freestanding (100)-oriented antipolar Pbca ZrO2 thin film with a thickness of 6 cation layers, orientation given for a 10.1 × 5.3 × 5.1 Å bulk cell, each surface carrying 4 adsorbed H2O per 27 Å² by one-shot HSE06 on r2SCAN+rVV10 orbitals and geometries (remark: the same calculation in r2SCAN+rVV10 missed its lab check; the bare film is only metastable) -> energy change from the bare film (per H2O taken up, negative if favorable) -0.996 eV
substrate-free HfO2 film with a thickness of 8 cation layers, cut parallel to the (101) plane of the polar Pca21 crystal, c as polar axis, positive polar surface decorated with Cl⁻ and negative one with H⁺, areal density 1 per 36 Å² each by r2SCAN on r2SCAN+rVV10 geometries (remark: not checked against measurements; the bare film is only metastable) -> energy change from the bare film (per pair of charges put on the faces, taking up HCl, negative if favorable) -3.841 eV
substrate-free Hf0.5Zr0.5O2 film with a thickness of 8 cation layers, cut parallel to the (101) plane of the polar Pca21 crystal, polarization along c, alternating Hf and Zr planes, 3 O replaced by NH per 37 Å² cell on each surface by r2SCAN+rVV10 (remark: not checked against measurements; includes the effect of the field from its faces' net charge; the bare film is only metastable; it may have no barrier to the lower form; only metastable) -> energy change from the bare film (per O replaced by NH, taking up NH3 and giving off H2O, negative if favorable) 0.953 eV